Calculated properties

crystal; system; method; remark; result
NH₂- and H-passivated Si(100)-2×1 (one of each per dimer, NH₂ lining one side of the row and H the other); "surface N atom (bonded to 2 H and Si, and to Ga of the adsorbate; donating an H bond to N; 0.1 Å below the adsorbate-free surface's top heavy atom) beside intact adsorbed GaEt3, surface coverage 0.85 nm⁻²"; r2SCAN ΔSCF on r2SCAN+rVV10 geometries; its lab check passed, but had no case like this; core-level N 1s binding energy (from the vacuum level of the adsorbate-free surface, calibrated to one measured line) 402.93 eV
α-cristobalite SiO₂(101) surface with 4.9 F atoms per nm²; N atom (bonded to 2 C and Sn, and to Si of the surface) of intact adsorbed Sn(NMe2)4, surface coverage 0.61 nm⁻²; HSE06 ΔSCF on r2SCAN+rVV10 geometries; its lab check passed, but had no case like this; core-level N 1s binding energy (from the vacuum level of the adsorbate-free surface, calibrated to one measured line) 405.51 eV
chlorinated α-Al2O3(0001), with 5.1 terminal Cl and 5.1 bridging OH per nm²; "N atom (in C6H18N3Zr; bonded to 2 C and Zr, and to Al of the surface) of the adsorbed product of the step O-H* + Zr(NMe2)4 → O-Zr(NMe2)3* + HNMe2, coverage 0.73 per nm²"; PBEsol ΔSCF on r2SCAN+rVV10 geometries; "its lab check passed, but had no case like this; the product may have lower forms"; core-level N 1s binding energy (from the vacuum level of the adsorbate-free surface, calibrated to one measured line) 405.82 eV
bare, unpassivated (100) TiN; "surface N atom (bonded to 5 Ti, and to B of the adsorbate; 0.1 Å below the adsorbate-free surface's top heavy atom) beside the adsorbed product of the step BH3 → BH2* + H*, surface coverage 0.86 nm⁻²"; r2SCAN ΔSCF on r2SCAN+rVV10 geometries; "its lab check passed, but had no case like this; the product may have lower forms"; "core-level N 1s binding energy (from the Fermi level, calibrated to one measured line) 397.83 eV; core-level N 1s binding-energy shift (relative to the substrate's own line) 0.61 eV; initial-state part of the N 1s shift (relative to the substrate's own line) 0.33 eV; final-state (screening) part of the N 1s shift (relative to the substrate's own line) 0.28 eV"
fluorinated (-111) facet of m-HfO₂ (θ_F = 18.3 nm⁻²); "N atom (bonded to 2 C and Ta, and to Hf of the surface; N-C 1.49 Å, N-Ta 2.08 Å, N-surface Hf 2.36 Å) of intact adsorbed Ta(NMe2)5, surface coverage 0.76 nm⁻²"; PBEsol ΔSCF on r2SCAN+rVV10 geometries; "its lab check passed, but had no case like this; the surface is metastable, as it has a lower form; a bond of the surface opens"; core-level N 1s binding energy (from the vacuum level of the adsorbate-free surface, calibrated to one measured line) 406.41 eV
bare (0001)-oriented β-Si₃N₄ surface; "surface N atom (bonded to 2 Si, and to Hf of the adsorbate; 0.2 Å below the adsorbate-free surface's top heavy atom; one of 3 alike) beside intact adsorbed Hf(NEtMe)4, surface coverage 0.67 nm⁻²"; PBEsol ΔSCF on r2SCAN+rVV10 geometries; "its lab check passed, but had no case like this; the surface is metastable, as it has a lower form; partly dissociated, with a bond stretched by over 18%"; "core-level N 1s binding energy (from the vacuum level of the adsorbate-free surface, calibrated to one measured line) 402.14 eV; core-level N 1s binding-energy shift (relative to the substrate's own line) -0.67 eV"
bare (111)-oriented aluminum surface; "N atom (in NH2; bonded to 2 H, and to 2 Al of the surface; one of 2 alike) of the adsorbed product of the step N2H4 → NH2* + NH2* (N2H4 dissociates at its N-N bond), surface coverage 0.91 nm⁻²"; PBEsol ΔSCF on r2SCAN+rVV10 geometries; "its lab check passed, but had no case like this; the product may have lower forms"; core-level N 1s binding energy (from the Fermi level, calibrated to one measured line) 398.90 eV
bare GaN(10-10); "surface N atom (bonded to 3 Ga, and to Al of the adsorbate; 0.1 Å above the adsorbate-free surface's top heavy atom) beside intact adsorbed AlMe3, coverage 1.01 per nm²"; PBEsol ΔSCF on r2SCAN+rVV10 geometries; "its lab check passed, but had no case like this; partly dissociated, with a bond stretched by over 18%; at best metastable, as a reacted form is lower"; "core-level N 1s binding energy (from the vacuum level of the adsorbate-free surface, calibrated to one measured line) 402.40 eV; core-level N 1s binding-energy shift (relative to the substrate's own line) 0.32 eV"
bare, unpassivated (10-10) AlN; "surface N atom (bonded to H and 3 Al; level with the adsorbate-free surface's top heavy atom) beside the adsorbed product of the step N2H4 → NHNH2* + H* (N2H4 dissociates at a bond to H), surface coverage 1.08 nm⁻²"; HSE06 ΔSCF on r2SCAN+rVV10 geometries; "its lab check passed, but had no case like this; the product may have lower forms"; "core-level N 1s binding energy (from the vacuum level of the adsorbate-free surface, calibrated to one measured line) 402.29 eV; core-level N 1s binding-energy shift (relative to the substrate's own line) 1.17 eV"
hydroxyl-terminated hexagonal La₂O₃(0001) with a surface OH density of 10.0 nm⁻²; "N atom (in C9H24N3Zr; bonded to 2 C and Zr; accepting an H bond from O; one of 3 alike) of the adsorbed product of the step O-H* + Zr(NEtMe)4 → O-Zr(NEtMe)3* + HNEtMe, surface coverage 0.83 nm⁻²"; r2SCAN ΔSCF on r2SCAN+rVV10 geometries; "its lab check passed, but had no case like this; one of several forms of this termination; the surface is metastable, as it has a lower form; the product may have lower forms; a little less sure, as it converged slowly"; core-level N 1s binding energy (from the vacuum level of the adsorbate-free surface, calibrated to one measured line) 401.14 eV
bare (111)-oriented iridium surface; N atom (bonded to 2 C and Ta) of intact adsorbed Ta(NtBu)(NEt2)3, surface coverage 0.63 nm⁻²; r2SCAN ΔSCF on r2SCAN+rVV10 geometries; its lab check passed, but had no case like this; core-level N 1s binding energy (from the Fermi level, calibrated to one measured line) 397.76 eV
bare (0001)-oriented rhenium surface; "N atom (in C2H6N; bonded to 2 C, and to 2 Re of the surface) of the adsorbed product of the step SiMe3(NMe2) → SiMe3* + NMe2*, surface coverage 0.95 nm⁻²"; r2SCAN ΔSCF on r2SCAN+rVV10 geometries; "its lab check passed, but had no case like this; the product may have lower forms"; core-level N 1s binding energy (from the Fermi level, calibrated to one measured line) 398.49 eV
N-incorporated SiO₂ on 4H-SiC(11-20); "N atom (bonded to 1 H at 1.03 Å and 3 Si at 1.88 to 1.90 Å; bonded to the added H; 0.8 Å into the 4H-SiC from the interface) at interstitial H (charge +1; at the interface) in a stack"; r2SCAN ΔSCF on HSE06 geometries; "atoms' shifts narrowly missed their lab check; one small model of the interface"; core-level N 1s binding energy (from the valence band maximum of 4H-SiC, calibrated to one measured line) 399.21 eV
clean (001) face of TiSi₂ in the C54 structure; "N atom (in C6H18HfN3; bonded to 2 C and Hf) of reacted HfCp(NMe2)3 (split into C6H18HfN3 (on Si and Ti) and C5H5 (on Ti)), surface coverage 0.64 nm⁻²"; r2SCAN ΔSCF on r2SCAN+rVV10 geometries; "its lab check passed, but had no case like this; the thin slab distorts; the surface is metastable, as it has a lower form; other products may be lower; the hole is probably overscreened in this small cell; a charge-transfer final state, so the main line may lie higher"; core-level N 1s binding energy (from the Fermi level, calibrated to one measured line) 398.15 eV
bare Cu(111); "N atom (bonded to 2 C and Zr; N-C 1.45 Å, N-Zr 2.06 Å) of intact adsorbed Zr(NEtMe)4, coverage 0.67 per nm²"; PBEsol ΔSCF on r2SCAN+rVV10 geometries; its lab check passed, but had no case like this; core-level N 1s binding energy (from the Fermi level, calibrated to one measured line) 397.96 eV
a-Al₂O₃-coated a-InGaZn₄O₇; "added N atom (bonded to 1 Zn at 1.93 Å, 1 Ga at 1.94 Å and 2 Al at 1.95 to 2.03 Å; 1.2 Å into the amorphous Al2O3 from the interface) at an O vacancy with 2 N in place of 2 O beside it (charge 0; 1.3 Å into the amorphous Al2O3 from the interface) in a stack"; PBEsol ΔSCF on HSE06 geometries; "atoms' shifts narrowly missed their lab check; one small model of the interface; includes a wider rearrangement of the stack; atoms move off their sites"; core-level N 1s binding energy (on a scale that puts the mean O 1s line of the amorphous Al2O3 at 531 eV, calibrated to one measured line of each element) 396.69 eV